Simulation summary

Task: estimate the DFT-PBE result for the (001) facet of PtSc₂ (Pnma, #62) (thickness t = 12.4 Å).
Answer: DOS near E_F (about ±0.4 eV) 1.074 states/eV per atom

Q: What does DFT (r2SCAN) give for Ga incorporated on the Ru sublattice in SnRuSr₂O₆ (I4/m, #87) (1-in-4 replacement) (remark: doubtful)?
A: The DOS near E_F (about ±0.4 eV) is 0.179 states/eV per atom and the electron spin polarization in an energy window around E_F is -99.68 %.

Q: What does SCAN give for barium iron niobate (P4/mmm, #123) (remark: not the ground state)?
A: The DOS near E_F (about ±0.4 eV) is 0.142 states/eV per atom, the electron spin polarization in an energy window around E_F is -53.45 % and the highest spin magnetic moment among all atomic sites is 3.993 μ_B.

Task: estimate the DFT-PBE result for Al₃Cu₂Ni (P2/m, #10).
Answer: DOS near E_F (about ±0.4 eV) 0.220 states/eV per atom